{"compound": "bare RuAl(110)", "system": "Co atom (bonded to 5 C, and to 2 Al and 2 Ru of the surface) of intact adsorbed CoCp2, coverage 1.00 per nm²", "method": "PBEsol ΔSCF on r2SCAN+rVV10 geometries", "remark": "its lab check passed, but had no case like this; partly dissociated, with a bond stretched by over 18%; may be in another magnetic state; its calibration, in a metal, may not carry over; at best metastable, as a reacted form is lower; less sure for a transition metal in a compound", "binding energy of the Co 2p3/2 photoemission line (zero at the Fermi level, calibrated using one measured line) [eV]": 777.97}